Calculated properties

Compound	Space group	Method	Theoretical fundamental gap including spin–orbit effects [eV]
UVN2	Pnma	r2SCAN	0.00